Compound; Symmetry; Case; Functional; Remark; Result
rhombohedral GeSi5 (10-11) surface; R32; H-passivated thin film, t = 11.1 Å; HISS; -; electron affinity χ 3.19 eV
As2OS2; P1; -; rVV10; doubtful; mh* (harmonic average over directions) 0.536 m0
rhombohedral Sb2Se2Te; R3m; -; r2SCAN+rVV10; -; "calculated maximum gap around the Fermi energy 0.547 eV; calculated energy gap between occupied and unoccupied states 0.547 eV"
YOs2Si2; I4/mmm; neutral Si vacancy, 25-atom cell; HSEsol; -; DOS within ~0.4 eV of EF 0.439 states/eV per atom
rhombohedral Pt2Au2Mg3Ag; R-3m; -; GGA-PBEsol; -; ΔEf -0.37 eV/atom
monoclinic NiCu2Sn4 (0 1 0) surface; C2/m; 10.3 Å slab; SevenNet-0 (machine-learned potential); -; specific surface energy 0.60 J m⁻²
hexagonal Nb4InC2P; P-6m2; S on the P site (S_P), 1 out of 4; rVV10; -; DOS within ~0.4 eV of EF 0.441 states/eV per atom
tetragonal PtAu4 (1 0 1) surface; I4/m; 3.4 Å slab; AM05; -; workfunction 4.99 eV